DFT results

PtGeSe [Pmn21], temperature: 300 | Boltzmann equation in PET-MAD, on a structure that the potential relaxed and DFT didn't | orientationally averaged κph at room temperature from the BTE with MLIP force constants 20.90 W/m·K | phonon thermal conductivity in the direction of highest conductivity at room temperature from Boltzmann transport calculations with an ML potential 25.46 W/m·K | Boltzmann-transport lattice thermal conductivity κl along the poorest-conducting direction at room temperature from a machine-learned force field 14.54 W/m·K | lattice thermal conductivity anisotropy ratio κ_max/κ_min at room temperature (BTE, machine-learned potential) 1.75 | average lattice thermal conductivity without isotope scattering at room temperature from the Boltzmann transport equation with a machine-learned interatomic potential 21.61 W/m·K | MLIP-BTE average phonon linewidth normalized by frequency at room temperature 0.3 %
BeAuScS3 [P3m1], temperature: 300 | Boltzmann equation in PET-MAD (on a structure that the potential relaxed and DFT didn't) | orientationally averaged κph at room temperature from the BTE with MLIP force constants 12.80 W/m·K | phonon thermal conductivity in the direction of highest conductivity at room temperature from Boltzmann transport calculations with an ML potential 13.80 W/m·K | Boltzmann-transport lattice thermal conductivity κl along the poorest-conducting direction at room temperature from a machine-learned force field 10.8 W/m·K | lattice thermal conductivity anisotropy ratio κ_max/κ_min at room temperature (BTE, machine-learned potential) 1.27 | average lattice thermal conductivity without isotope scattering at room temperature from the Boltzmann transport equation with a machine-learned interatomic potential 12.90 W/m·K | MLIP-BTE average phonon linewidth normalized by frequency at room temperature 1.7 %
Ca6PbSI6Cl6 [R-3], temperature: 300 | Boltzmann equation in PET-MAD, on a structure that the potential relaxed and DFT didn't | orientationally averaged κph at room temperature from the BTE with MLIP force constants 0.61 W/m·K | phonon thermal conductivity in the direction of highest conductivity at room temperature from Boltzmann transport calculations with an ML potential 0.72 W/m·K | Boltzmann-transport lattice thermal conductivity κl along the poorest-conducting direction at room temperature from a machine-learned force field 0.56 W/m·K | lattice thermal conductivity anisotropy ratio κ_max/κ_min at room temperature (BTE, machine-learned potential) 1.29 | average lattice thermal conductivity without isotope scattering at room temperature from the Boltzmann transport equation with a machine-learned interatomic potential 0.62 W/m·K | MLIP-BTE average phonon linewidth normalized by frequency at room temperature 4.5 %
SrHgS2 [C2/m], temperature: 300 | Boltzmann equation in PET-OMAD (on a structure that the potential relaxed and DFT didn't) | orientationally averaged κph at room temperature from the BTE with MLIP force constants 2.10 W/m·K | phonon thermal conductivity in the direction of highest conductivity at room temperature from Boltzmann transport calculations with an ML potential 3.70 W/m·K | Boltzmann-transport lattice thermal conductivity κl along the poorest-conducting direction at room temperature from a machine-learned force field 0.80 W/m·K | lattice thermal conductivity anisotropy ratio κ_max/κ_min at room temperature (BTE, machine-learned potential) 4.76 | average lattice thermal conductivity without isotope scattering at room temperature from the Boltzmann transport equation with a machine-learned interatomic potential 2.10 W/m·K | MLIP-BTE average phonon linewidth normalized by frequency at room temperature 3.7 %
Cu4SnP10 [R3m], temperature: 300 | Boltzmann equation in PET-MAD, on a structure that the potential relaxed and DFT didn't | orientationally averaged κph at room temperature from the BTE with MLIP force constants 2.42 W/m·K | phonon thermal conductivity in the direction of highest conductivity at room temperature from Boltzmann transport calculations with an ML potential 2.59 W/m·K | Boltzmann-transport lattice thermal conductivity κl along the poorest-conducting direction at room temperature from a machine-learned force field 2.33 W/m·K | lattice thermal conductivity anisotropy ratio κ_max/κ_min at room temperature (BTE, machine-learned potential) 1.11 | average lattice thermal conductivity without isotope scattering at room temperature from the Boltzmann transport equation with a machine-learned interatomic potential 2.46 W/m·K | MLIP-BTE average phonon linewidth normalized by frequency at room temperature 2.1 %
Li3Y2Rh9O18 [C2/m], temperature: 300 | Boltzmann equation in PET-MAD, on a structure that the potential relaxed and DFT didn't | orientationally averaged κph at room temperature from the BTE with MLIP force constants 7.18 W/m·K | phonon thermal conductivity in the direction of highest conductivity at room temperature from Boltzmann transport calculations with an ML potential 10.13 W/m·K | Boltzmann-transport lattice thermal conductivity κl along the poorest-conducting direction at room temperature from a machine-learned force field 2.39 W/m·K | lattice thermal conductivity anisotropy ratio κ_max/κ_min at room temperature (BTE, machine-learned potential) 4.23 | average lattice thermal conductivity without isotope scattering at room temperature from the Boltzmann transport equation with a machine-learned interatomic potential 7.21 W/m·K | MLIP-BTE average phonon linewidth normalized by frequency at room temperature 2.5 %
PtGeS [Pca21], temperature: 300 | Boltzmann equation in PET-OMAD (on a structure that the potential relaxed and DFT didn't) | orientationally averaged κph at room temperature from the BTE with MLIP force constants 26.10 W/m·K | phonon thermal conductivity in the direction of highest conductivity at room temperature from Boltzmann transport calculations with an ML potential 28.20 W/m·K | Boltzmann-transport lattice thermal conductivity κl along the poorest-conducting direction at room temperature from a machine-learned force field 23.6 W/m·K | lattice thermal conductivity anisotropy ratio κ_max/κ_min at room temperature (BTE, machine-learned potential) 1.19 | average lattice thermal conductivity without isotope scattering at room temperature from the Boltzmann transport equation with a machine-learned interatomic potential 27.10 W/m·K | MLIP-BTE average phonon linewidth normalized by frequency at room temperature 0.3 %
baddeleyite-type niobium oxynitride [P2_1/c], temperature: 300, grain: 20 | Boltzmann equation in PET-MAD, on a structure that the potential relaxed and DFT didn't | orientationally averaged κph at room temperature from the BTE with MLIP force constants 19.20 W/m·K | phonon thermal conductivity in the direction of highest conductivity at room temperature from Boltzmann transport calculations with an ML potential 20.72 W/m·K | Boltzmann-transport lattice thermal conductivity κl along the poorest-conducting direction at room temperature from a machine-learned force field 17.48 W/m·K | lattice thermal conductivity anisotropy ratio κ_max/κ_min at room temperature (BTE, machine-learned potential) 1.19 | average lattice thermal conductivity without isotope scattering at room temperature from the Boltzmann transport equation with a machine-learned interatomic potential 19.21 W/m·K | MLIP-BTE average phonon linewidth normalized by frequency at room temperature 1.0 %